Calculated properties

TM run on Nb₂CN (space group P-6m2), chlorine substitutional on carbon, 1 out of 8 finished: density of states N(E) averaged over approximately E_F ± 0.4 eV = 0.364 states/eV per atom
HSE06 hybrid DFT run on SrAu₂Ga₂ (space group Cmme) finished: density of states N(E) averaged over approximately E_F ± 0.4 eV = 0.373 states/eV per atom
HSE06 hybrid DFT run on PdAu4In2 (space group Cmmm), neutral Pd-on-In antisite, 28-atom cell finished: density of states N(E) averaged over approximately E_F ± 0.4 eV = 0.296 states/eV per atom
optPBE-vdW run on Mn2PtGe (space group P4/mmm), In substituting for Ge, 1 in 8 finished: density of states N(E) averaged over approximately E_F ± 0.4 eV = 0.845 states/eV per atom, spin polarization near the Fermi level = -38.19 %, net spin magnetization integrated over the cell = 50.46 Bohr magnetons, largest on-site spin moment = 3.127 Bohr magnetons
HISS run on Sb6S2Se2Te5 (space group P-1), neutral Se-on-Sb antisite (next to 1 S), 30-atom cell finished: density of states N(E) averaged over approximately E_F ± 0.4 eV = 0.116 states/eV per atom
DFT-LDA run on Nb₂CuCS₂ (space group P3m1), neutral copper-on-sulfur antisite (6-fold site), 24 atoms per supercell finished: density of states N(E) averaged over approximately E_F ± 0.4 eV = 0.278 states/eV per atom
DFT (PBEsol) run on SrRh₆SbAs₃ (space group P-6m2), neutral arsenic-on-rhodium antisite (4-fold site), 33 atoms per supercell finished: density of states N(E) averaged over approximately E_F ± 0.4 eV = 0.501 states/eV per atom
GAM run on Ni₅GaAs (space group P4/mmm) finished: density of states N(E) averaged over approximately E_F ± 0.4 eV = 0.466 states/eV per atom
HISS run on Y2PtZn3 (space group Pmm2), neutral Zn vacancy (next to 2 Pt and 1 Zn), 24-atom cell finished: density of states N(E) averaged over approximately E_F ± 0.4 eV = 0.528 states/eV per atom
DFT (PBEsol) run on Nb4Sn3 (space group I4/mmm), neutral Sn-on-Nb antisite (14-fold site), 35-atom cell finished: density of states N(E) averaged over approximately E_F ± 0.4 eV = 0.545 states/eV per atom
DFT-LDA run on SnSi₅ (space group P3m1), germanium substitutional on silicon (site 5 of 10), 1 out of 30 finished: density of states N(E) averaged over approximately E_F ± 0.4 eV = 0.096 states/eV per atom
BEEF-vdW run on SrLaRu₂Ge₂ (space group P4mm), hafnium substitutional on lanthanum, 1 out of 4 finished: density of states N(E) averaged over approximately E_F ± 0.4 eV = 0.674 states/eV per atom
DFT (PBEsol) run on Zr₄RuOs₃Fe₄Sn₄ (space group P-43m) finished: density of states N(E) averaged over approximately E_F ± 0.4 eV = 0.366 states/eV per atom, alloy formation enthalpy from the P-43m parent compounds ZrRuFeSn and ZrOsFeSn = -0.724 meV atom⁻¹
HSE03 run on Ti₄ZnInN₂ (space group P-6m2), carbon substitutional on nitrogen, 1 out of 8 finished: density of states N(E) averaged over approximately E_F ± 0.4 eV = 0.354 states/eV per atom
DFT-LDA run on ScPd₆Sn₂ (space group P-62m) finished: density of states N(E) averaged over approximately E_F ± 0.4 eV = 0.319 states/eV per atom
optB88-vdW run on TaNbCN (space group P63mc), neutral Nb-on-Ta antisite, 32-atom cell finished: density of states N(E) averaged over approximately E_F ± 0.4 eV = 0.319 states/eV per atom